First-principles data

Compound & System & Functional & Remark & Result \\
\hline
ClF3 adsorbed on Ge(100)-(2×1) with one OH and one H per dimer, all OH on the same side of the row & adsorbed as the whole molecule, 0.78 per square nanometre & r²SCAN+rVV10 & at best metastable, as a reacted form is lower in r2SCAN+rVV10 & minimum Cl-O distance between adsorbate Cl and surface O 2.17 angstrom; shortest hydrogen bond donated by surface O-H groups, H···F distance 2.02 angstrom; largest adsorption-induced change in Cl-F bond length 0.154 angstrom \\
hydroxylated wurtzite ZnO(0001) (5.6 bridging OH per nm²) with adsorbed Cl2 & adsorbed as the whole molecule, 0.92 per square nanometre & r²SCAN+rVV10 & partly dissociated, with a bond stretched by over 18%; the slab has an unscreened polarization field; at best metastable, as a reacted form is lower in r2SCAN+rVV10; a bond of the surface opens & minimum Cl-O distance between adsorbate Cl and surface O 1.94 angstrom; largest Cl-Cl bond length change upon adsorption 0.388 angstrom \\